Simulation summary

Fm-3m Au(110) on F-43m SiGe(110); r2SCAN+rVV10 (remark: this method failed a lab check: work of separation); work of separation 2.22 J/m²
PdCoO2 (0001) (R-3m) grown on TiSi2 (010) (Fddd), coincidence cell 2; r2SCAN+rVV10; work of separation 5.35 J/m²; shortest interfacial contact distance 2.26 Å; contact potential difference (CPD) -0.0396 eV
Zr-ended CaZrO3 (010) (orthorhombic perovskite structure) with a Pt (001) overlayer; r2SCAN+rVV10 (remark: this method failed a lab check: a work of adhesion's change between two substrates); work of separation 1.88 J/m²; W_adh (upper limit 2 × metal surface energy) 1.88 J/m²; equilibrium contact angle 104 deg
P21/c La2Si2O7(011) on P2/c GdTaO4(001); r2SCAN+rVV10; work of separation 1.08 J/m²; shortest interfacial contact distance 2.20 Å; interface dipole potential -1.98 eV
P63mc AlN(0001)B on P63/mmc MoS2(0001), fit 2; r2SCAN+rVV10; work of separation 0.825 J/m²; shortest interfacial contact distance 2.62 Å; interface dipole potential -0.112 eV
Ti (10-10) (P6_3/mmc) grown on La2Pd2O5 (110) (P4_2/m); r2SCAN+rVV10 (remark: this method failed a lab check: work of separation); work of separation 5.47 J/m²
F-43m CuI(110) on F-43m InP(110); r2SCAN+rVV10; work of separation 1.08 J/m²; shortest interfacial contact distance 2.19 Å; interface dipole potential -0.0701 eV
SrS (100) (Fm-3m) grown on SrZn2As2 (10-11) (P-3m1); r2SCAN+rVV10; work of separation 0.796 J/m²; shortest interfacial contact distance 2.53 Å; interface dipole potential -1.01 eV
KI (100) (Fm-3m) grown on ZnAl2S4 (100) (Fd-3m); r2SCAN+rVV10; work of separation 0.241 J/m²; shortest interfacial contact distance 3.15 Å; interface dipole potential -0.691 eV
MgO (100) (Fm-3m) grown on Ga2Te5 (121) (I4/m); r2SCAN+rVV10; work of separation 0.485 J/m²; shortest interfacial contact distance 1.95 Å; interface dipole potential -1.51 eV
P-4m2 HgCdTe2(100) [zincblende (110)] on Pnma YScO3(001); r2SCAN+rVV10; work of separation 0.634 J/m²; shortest interfacial contact distance 2.22 Å; interface dipole potential 0.562 eV
SnO2 (101) (P4_2/mnm) grown on Al4CO4 (010) (Cmc2_1); r2SCAN+rVV10; work of separation 2.10 J/m²; shortest interfacial contact distance 1.83 Å; interface dipole potential 0.144 eV
NaCl (110) (Fm-3m) grown on La2Si2O7 (011) (P2_1/c); r2SCAN+rVV10; work of separation 0.760 J/m²; shortest interfacial contact distance 2.23 Å; interface dipole potential 1.72 eV
Pnma La2TiO5(001) on F-43m SiC(110); r2SCAN+rVV10; work of separation 2.20 J/m²; shortest interfacial contact distance 1.64 Å; interface dipole potential -2.75 eV
LuNbO4 (010) (C2/c) grown on Bi2GeTe4 (0001) (R-3m); r2SCAN+rVV10; work of separation 0.313 J/m²; shortest interfacial contact distance 3.20 Å; interface dipole potential 0.238 eV
Ba3As14 (011) (P2_1/c) grown on SrAu2O4 (112) (I4_1/a); r2SCAN+rVV10; work of separation 1.58 J/m²; shortest interfacial contact distance 1.68 Å; interface dipole potential -1.34 eV
KMgF3 (100) (Pm-3m) grown on Sr3Sn2O7 (100) (Cmcm); r2SCAN+rVV10; work of separation 2.05 J/m²; shortest interfacial contact distance 1.95 Å; interface dipole potential 0.336 eV
SrF2 (110) (Fm-3m) grown on Cu2O (110) (Pn-3m); r2SCAN+rVV10; work of separation 0.926 J/m²; shortest interfacial contact distance 1.86 Å; interface dipole potential -1.89 eV
HfSiS (001) (P4/nmm) grown on LaSF (001) (P4/nmm); r2SCAN+rVV10 (remark: this method failed a lab check: work of separation); work of separation 0.298 J/m²
BiCuS2 (001) (Pnma) grown on CuSbS2 (001) (Pnma); r2SCAN+rVV10; work of separation 0.835 J/m²; shortest interfacial contact distance 2.27 Å; interface dipole potential -0.0520 eV
Fm-3m BaS(100) on P42/mnm TiO2(100); r2SCAN+rVV10; work of separation 0.572 J/m²; shortest interfacial contact distance 2.67 Å; interface dipole potential -0.883 eV
GaSb (110) (F-43m) grown on LaYO3 (001) (Pnma); r2SCAN+rVV10; work of separation 1.40 J/m²; shortest interfacial contact distance 1.92 Å
Fm-3m YB12(110) on F-43m CuI(110); r2SCAN+rVV10 (remark: this method failed a lab check: work of separation); work of separation 1.38 J/m²
W (111) (Im-3m) grown on TiRu (111) (Pm-3m), coincidence cell 3; r2SCAN+rVV10; work of separation 7.31 J/m²; shortest interfacial contact distance 2.67 Å; contact potential difference (CPD) 0.0719 eV
ZrRh3 (100) (Pm-3m) grown on SrHfO3 (010) (Pnma); r2SCAN+rVV10 (remark: this method failed a lab check: work of separation); work of separation 2.44 J/m²
P63/mmc MoS2(0001) on F-43m GaAs(110); r2SCAN+rVV10; work of separation 0.259 J/m²; shortest interfacial contact distance 3.42 Å; interface dipole potential 0.150 eV
InP (100) (F-43m) grown on Cu2ZnSnSe4 (001) (I-4), coincidence cell 2; r2SCAN+rVV10; work of separation 1.89 J/m²; shortest interfacial contact distance 2.22 Å
C2/m Y2Si2O7(010) on Fm-3m HfO2(111); r2SCAN+rVV10; work of separation 1.04 J/m²; shortest interfacial contact distance 2.10 Å; interface dipole potential -1.13 eV
TmIn3 (100) (Pm-3m) grown on BaS (100) (Fm-3m); r2SCAN+rVV10 (remark: this method failed a lab check: work of separation); work of separation 1.20 J/m²
Ir (110) (Fm-3m) grown on Co2MnSi (110) (Fm-3m); r2SCAN+rVV10; work of separation 5.24 J/m²; shortest interfacial contact distance 2.44 Å; contact potential difference (CPD) 0.144 eV
Sr2Ru3O10 (100) (C2/m) grown on LaGa2 (10-11) (P6/mmm); r2SCAN+rVV10; work of separation 3.28 J/m²; shortest interfacial contact distance 1.83 Å; contact potential difference (CPD) 0.483 eV
SrF2 (110) (Fm-3m) grown on CuInSe2 (110) (I-42d); r2SCAN+rVV10; work of separation 0.621 J/m²; shortest interfacial contact distance 2.15 Å; interface dipole potential -1.53 eV